crystal; symmetry; system; method; remark; base-10 logarithm of the mass-action constant for pair formation at 100 °C (dilute solution, concentrations per host atom); base-10 logarithm of the mass-action constant for pair formation at 400 °C (dilute solution, concentrations per host atom)
cubic Cu; Fm3̄m; pair of substitutional Ti and S atoms on the Cu sublattice, 108 atoms in the defect-free supercell; PBEsol on rescaled r2SCAN geometries; "not checked against measurements; only an order of magnitude, with no vibrational entropy"; 5.6; 3.6